{"compound": "native oxide of molybdenum, modeled as amorphous MoO3 with 4.1 OH per nm²", "system": "HfCl4 adsorbed on a full inhibitor layer of (dimethylamino)trimethylsilane (bound by SiMe3(NMe2) + H* → SiC3H9* + C2H7N; 2.7 per nm²), 1.46 nm² surface unit cell", "method": "rev-vdW-DF2//r2SCAN+rVV10", "remark": "not checked against measurements; one patch of a glass that a learned potential made", "molecular ΔE_ads (negative for binding) [eV]": -0.76}
{"compound": "gaseous ZrMeCl", "system": "name: chloro(methyl)zirconium", "method": "r2SCAN-D4//ωB97X-D3(BJ)", "remark": "not checked against measurements; a ground state's spin is unsure", "adiabatic IP [eV]": 6.65, "vertical electron affinity (VEA) [eV]": 0.81, "AEA [eV]": 0.91}
{"compound": "aqueous oxidation of the Si-As bond of Si(OH)3-AsH2 (a cluster model of arsenic-doped silicon) by peracetic acid", "system": "3 additional explicit water molecules, 1 M etchant, stepwise oxidation, alternative to the lowest pathway found", "method": "ωB97M-V/C-PCM//B3LYP-D4", "remark": "this method missed its lab check", "activation free energy at 25 °C (largest rise from the reactants or any earlier minimum) [kJ mol⁻¹]": 90.0}
{"compound": "diamond cubic Si", "space_group": "Fd-3m", "system": "B on Si's site next to a vacancy of Si, charge 0, spin 1/2, about Cs symmetry, nucleus: Si with 3 Si at 2.37 to 2.47 Å, 3.7 Å from the atom with the most spin, mean of 2 alike", "method": "HSE06", "remark": "the isotropic part lacks core polarization", "²⁹Si principal hyperfine coupling constant (smallest in magnitude) [MHz]": -42.2, "intermediate-magnitude principal value of the ²⁹Si hyperfine tensor [MHz]": -44.1, "²⁹Si A-tensor eigenvalue of greatest magnitude [MHz]": -52.1}